Task: estimate the r²SCAN result for a free-standing 1.24 nm thick (111) film of TiSi2 (Fddd) (with a the shortest axis and c the longest, 20 atomic layers, both faces Si-terminated and cut 0.28 Å above the next Si layer, with 4.4 F atoms/nm² adsorbed in an ordered layer on the top face) (remark: not checked against measurements; for the clean film: partly reconstructed from the ideal cut).
Answer: surface binding energy per adsorbed F atom with respect to ½ F$_2$ (negative if favourable, not ZPE-corrected) -4.07 eV

Task: estimate the PBEsol on rescaled r2SCAN geometries result for a free-standing 0.73 nm thick (100) film of PtAl (P213) (6 atomic layers, both faces Al/Pt-terminated and cut 0.92 Å above the next Al/Pt layer, with 4.2 F atoms/nm² adsorbed in an ordered layer on the top face) (remark: not checked against measurements).
Answer: surface binding energy per adsorbed F atom with respect to ½ F$_2$ (negative if favourable, not ZPE-corrected) -3.86 eV

Q: What does r²SCAN give for a free-standing 1.19 nm thick (101) film of MoSi2 (I4/mmm) (12 atomic layers, both faces Si-terminated and cut 0.99 Å above the next Mo layer, with 7.4 F atoms/nm² adsorbed in an ordered layer on the top face) (remark: not checked against measurements)?
A: The surface binding energy per adsorbed F atom with respect to ½ F$_2$ (negative if favourable, not ZPE-corrected) is -4.23 eV.